Simulation summary

crystal & symmetry & system & method & ⟨q_Bader⟩ over 4 Te atoms at 3.0 Å from the defect centre [e] & ⟨q_Bader⟩ over 11 Cd atoms at 4.7 Å from the defect centre [e] \\
\hline
zinc-blende CdTe & F-43m & antimony-for-cadmium substitution (Sb_Cd), charge +1 & r2SCAN meta-GGA & -0.55 & 0.60 \\